Relaxed structures from a DFT study of the aqueous cleavage of the Si-N bond of SiF2-NH in the ring SiF2NH(SiH2NH) (a cluster model of silicon nitride) by H3PO4; 3 further explicit waters

They can include metastable forms and fragments. Learned potentials proposed many of the starting structures.

The reactants' complex (2 F, 13 H, 2 N, 7 O, 1 P and 2 Si atoms, singlet), relaxed in B3LYP-D4 in a continuum of water:
27
pbc="F F F"
F -0.25 -3.032 1.328
Si -1.17 -1.734 1.165
F -1.711 -1.91 -0.337
N -2.349 -1.42 2.332
Si -1.575 0.069 2.835
N -0.406 -0.241 1.533
O 1.492 1.984 -2.094
P 0.49 0.817 -1.799
O -0.311 0.767 -3.143
O -0.521 1.337 -0.698
O 1.125 -0.467 -1.39
O 2.571 -0.123 0.902
O -2.237 -0.979 -3.091
O 3.186 2.311 -0.168
H -3.248 -1.835 2.559
H -2.392 1.283 2.636
H -0.971 0.059 4.183
H 0.61 -0.126 1.615
H 2.165 2.159 -1.343
H -1.06 0.08 -3.158
H -0.522 0.794 0.153
H 3.258 -0.784 1.069
H 2.13 -0.394 0.06
H -2.182 -1.387 -2.209
H -2.103 -1.71 -3.715
H 3.061 1.465 0.335
H 2.92 3.017 0.442

The products' complex (2 F, 13 H, 2 N, 7 O, 1 P and 2 Si atoms, singlet), relaxed in B3LYP-D4 in a continuum of water:
27
pbc="F F F"
F -1.584 -2.718 -0.016
Si -1.6 -1.356 -0.85
F -2.52 -1.667 -2.12
N -0.017 -0.98 -1.292
Si 1.48 -1.708 -0.898
N 2.051 -0.962 0.675
O -2.371 -0.229 0.001
P -2.245 1.261 0.657
O -0.897 1.159 1.515
O -2.068 2.233 -0.472
O -3.391 1.405 1.593
O 0.063 1.837 -2.047
O 0.088 -1.204 2.663
O 1.386 1.771 0.297
H -0.538 -1.936 2.553
H 2.522 -1.362 -1.877
H 1.345 -3.145 -0.619
H 1.385 -1.17 1.465
H 0.072 -0.054 -1.749
H -0.05 1.426 1.045
H -0.779 2.07 -1.569
H 0.113 2.408 -2.827
H 2.99 -1.267 0.964
H 1.079 1.929 -0.632
H 1.824 2.585 0.586
H 2.057 0.079 0.594
H -0.396 -0.405 2.362

An intermediate (2 F, 13 H, 2 N, 7 O, 1 P and 2 Si atoms, singlet), relaxed in B3LYP-D4 in a continuum of water:
27
pbc="F F F"
F -2.683 -1.575 0.201
Si -1.409 -0.665 -0.3
F -2.521 0.654 -0.552
N -0.199 -2.045 -0.257
Si 0.087 -1.985 -1.966
N -0.785 -0.478 -1.93
O 0.498 2.074 2.136
P -0.819 1.43 1.912
O -1.86 2.398 1.23
O -1.406 1.027 3.324
O -0.745 0.146 1.051
O 2.094 -1.296 1.019
O 2.347 1.164 0.555
O 1.292 1.514 -1.76
H -0.397 -2.904 0.254
H -0.533 -3.061 -2.779
H 1.51 -1.86 -2.368
H -1.239 0.039 -2.678
H 1.686 1.578 1.201
H -2.333 1.953 0.48
H -2.295 0.629 3.314
H 2.803 -1.846 0.653
H 1.244 -1.585 0.544
H 2.292 0.132 0.729
H 1.952 1.324 -0.381
H 0.554 0.855 -1.825
H 0.863 2.383 -1.809

An intermediate (2 F, 13 H, 2 N, 7 O, 1 P and 2 Si atoms, singlet), relaxed in B3LYP-D4 in a continuum of water:
27
pbc="F F F"
F 0.396 2.147 -0.767
Si 1.342 1.134 0.179
F 2.041 2.39 0.938
N 2.659 -0.096 1.186
Si 3.116 -0.844 -0.376
N 2.043 0.265 -1.126
O -0.548 -1.853 0.63
P -0.461 -0.762 1.75
O 0.425 -1.208 2.849
O -1.892 -0.413 2.266
O 0.032 0.555 1.033
O -3.605 0.492 0.598
O -1.376 -1.275 -1.721
O -2.111 1.343 -1.523
H 3.401 0.431 1.658
H 4.552 -0.67 -0.673
H 2.732 -2.269 -0.423
H 1.808 0.403 -2.105
H -0.899 -1.589 -0.3
H 2.225 -0.696 1.901
H -2.575 -0.067 1.578
H -4.163 -0.223 0.254
H -1.264 1.774 -1.284
H -0.627 -1.345 -2.333
H -1.653 -0.326 -1.754
H -3.115 0.841 -0.187
H -2.484 1.862 -2.252

An intermediate (2 F, 13 H, 2 N, 7 O, 1 P and 2 Si atoms, singlet), relaxed in B3LYP-D4 in a continuum of water:
27
pbc="F F F"
F -1.986 -1.798 0.924
Si -0.673 -0.861 0.448
F -0.282 -0.446 2.042
N -1.953 0.677 0.374
Si -2.347 0.466 -1.345
N -1.346 -1.011 -1.433
O 2.976 0.419 -0.729
P 1.807 0.999 0.137
O 2.153 0.579 1.635
O 1.721 2.471 -0.04
O 0.507 0.25 -0.236
O -0.769 3.276 0.836
O 2.826 -2.153 -0.804
O 0.391 -2.185 0.307
H -2.738 0.541 1.019
H -3.77 0.169 -1.564
H -1.79 1.544 -2.172
H -1.862 -1.885 -1.586
H -1.518 1.594 0.612
H -0.579 -0.995 -2.112
H 2.994 -0.606 -0.767
H 0.154 3.08 0.545
H 1.931 -2.256 -0.379
H 3.451 -2.585 -0.201
H -0.69 3.511 1.773
H 0.022 -3.031 0.598
H 1.369 0.236 2.118

An intermediate (2 F, 13 H, 2 N, 7 O, 1 P and 2 Si atoms, singlet), relaxed in B3LYP-D4 in a continuum of water:
27
pbc="F F F"
F 0.699 0.969 1.965
Si -0.382 1.218 0.765
F 0.336 2.212 -0.338
N -1.861 0.299 0.558
Si -2.869 1.445 1.418
N -1.457 2.407 1.522
O 0.351 -0.007 -2.684
P 1.262 -0.318 -1.478
O 2.484 0.685 -1.526
O 1.885 -1.704 -1.707
O 0.529 -0.223 -0.151
O 3.103 -2.849 0.145
O 1 -2.322 1.732
O -2.108 0.246 -2.255
H -1.916 -0.717 0.542
H -3.44 0.917 2.684
H -3.992 1.997 0.618
H -1.297 3.379 1.763
H -0.686 0.095 -2.528
H 2.249 1.604 -1.299
H 2.446 -2.158 -0.932
H 2.441 -2.719 0.876
H 3.904 -2.377 0.424
H 0.754 -1.572 1.152
H 1.155 -1.925 2.602
H -2.153 0.329 -1.263
H -2.438 1.089 -2.604

An intermediate (2 F, 13 H, 2 N, 7 O, 1 P and 2 Si atoms, singlet), relaxed in B3LYP-D4 in a continuum of water:
27
pbc="F F F"
F -1.178 1.232 -2.734
Si -1.043 0.353 -1.372
F 0.032 -0.717 -2.089
N -2.17 -0.843 -0.868
Si -3.454 0.054 -0.168
N -2.514 1.529 -0.553
O -0.747 2.408 1.578
P 0.342 1.528 1.098
O 1.718 2.267 1.045
O 0.123 0.994 -0.367
O 0.474 0.253 2.005
O 2.279 -1.451 1.239
O 1.261 -2.841 -0.814
O 3.688 0.745 0.405
H -2.052 -1.845 -0.998
H -3.649 -0.103 1.287
H -4.746 0.025 -0.883
H -2.937 2.185 -1.216
H -2.176 2.079 0.253
H 2.524 1.697 0.76
H 0.783 -2.146 -1.31
H 2.641 -2.047 1.914
H 1.171 -0.435 1.732
H 1.916 -2.03 0.511
H 0.575 -3.472 -0.545
H 3.838 0.712 -0.553
H 3.299 -0.132 0.643

An intermediate (2 F, 13 H, 2 N, 7 O, 1 P and 2 Si atoms, singlet), relaxed in B3LYP-D4 in a continuum of water:
27
pbc="F F F"
F 2.47 -1.096 2.237
Si 1.194 -0.601 1.357
F 0.746 -2.176 0.947
N -0.291 -0.198 2.136
Si -0.089 1.427 2.632
N 1.577 1.337 1.973
O -2.023 2.159 -2.56
P -1.149 0.963 -2.013
O -2.017 0.274 -0.909
O 0.056 1.684 -1.3
O -0.752 0.063 -3.123
O 1.581 -0.133 -0.185
O -1.654 -2.228 -0.446
O 1.251 -1.691 -2.325
H -1.094 -0.816 2.209
H -0.088 1.682 4.087
H -0.89 2.445 1.923
H 1.806 1.982 1.21
H -2.335 2.802 -1.898
H -1.854 -0.725 -0.748
H -1.563 -2.731 -1.271
H 0.705 1.048 -0.86
H 1.501 -0.818 -0.909
H 2.337 1.409 2.656
H -0.802 -2.345 0.022
H 0.866 -2.561 -2.141
H 0.512 -1.156 -2.698

An intermediate (2 F, 13 H, 2 N, 7 O, 1 P and 2 Si atoms, singlet), relaxed in B3LYP-D4 in a continuum of water:
27
pbc="F F F"
F 1.082 0.742 -2.161
Si 2.117 1.075 -0.924
F 3.113 2.256 -1.45
N 3.181 -0.327 -1.03
Si 3.042 -0.782 0.613
N 1.843 0.51 0.728
O -2.623 -0.286 -0.532
P -1.81 0.384 0.63
O -2.782 0.352 1.851
O -0.601 -0.575 0.925
O -1.372 1.786 0.362
O -3.901 -1.89 2.496
O 0.929 2.546 -0.48
O -1.204 -0.829 -2.629
H 3.659 -0.736 -1.826
H 2.489 -2.131 0.887
H 4.217 -0.574 1.495
H 1.751 1.153 1.515
H -2.076 -0.517 -1.361
H -3.208 -0.544 2.081
H 0.336 -0.16 0.858
H -4.43 -2.253 1.766
H -3.242 -2.577 2.69
H 0.003 2.274 -0.152
H 0.806 3.219 -1.17
H -0.959 -1.767 -2.666
H -0.362 -0.35 -2.513

An intermediate (2 F, 13 H, 2 N, 7 O, 1 P and 2 Si atoms, singlet), relaxed in B3LYP-D4 in a continuum of water:
27
pbc="F F F"
F 1.496 -1.136 2.388
Si -0.005 -1.004 1.724
F -0.762 -1.711 2.965
N 0.001 0.834 1.841
Si -1.761 1.161 1.654
N -1.945 -0.499 1.058
O 1.298 1.789 -0.239
P 0.643 1.449 -1.559
O 0.482 2.761 -2.47
O 1.633 0.562 -2.433
O -0.725 0.837 -1.465
O -0.941 -1.784 -1.909
O 2.686 -1.419 -1.057
O 0.347 -1.818 0.371
H 0.476 1.19 2.682
H -2.377 1.306 2.979
H -2.049 2.231 0.697
H -2.685 -1.071 1.478
H 0.572 1.247 1
H -2.056 -0.555 0.04
H 2.071 -0.187 -1.916
H -1.875 -2.034 -1.976
H -0.924 -0.789 -1.908
H 1.941 -1.629 -0.447
H 3.409 -1.121 -0.484
H -0.252 -1.886 -0.432
H 1.301 3.275 -2.581

A reactant or product on its own (2 F, 7 H, 2 N, 4 O, 1 P and 2 Si atoms, singlet), relaxed in B3LYP-D4 in a continuum of water:
18
pbc="F F F"
N -0.975 -1.667 -1.189
Si -1.614 -1.22 0.472
N -0.262 -0.945 1.493
Si 0.714 0.425 1.659
F 0.457 1.189 3.036
F 2.253 0.007 1.735
O 0.448 1.486 0.477
P 0.775 1.712 -1.109
O -0.075 2.843 -1.561
O 0.704 0.376 -1.781
O 2.331 2.104 -1.088
H -0.434 -2.542 -1.192
H -1.719 -1.776 -1.894
H -2.382 0.008 0.219
H -2.396 -2.374 0.936
H -0.009 -1.74 2.088
H -0.323 -0.896 -1.525
H 2.508 3.009 -0.778

A reactant or product on its own (2 F, 7 H, 2 N, 4 O, 1 P and 2 Si atoms, singlet), relaxed in B3LYP-D4 in a continuum of water:
18
pbc="F F F"
N -0.175 1.341 1.473
Si -1.56 0.342 1.053
N -1.006 -1.283 0.765
Si 0.139 -1.991 -0.236
F 0.884 -3.191 0.502
F -0.487 -2.677 -1.537
O 1.289 -0.959 -0.73
P 1.592 0.427 -1.444
O 2.77 0.372 -2.323
O 0.196 0.633 -2.177
O 1.708 1.473 -0.307
H -0.418 2.33 1.591
H 0.306 1.046 2.329
H -2.556 0.23 2.139
H -2.149 0.979 -0.142
H -1.559 -1.968 1.292
H 0.097 1.465 -2.674
H 0.93 1.431 0.427
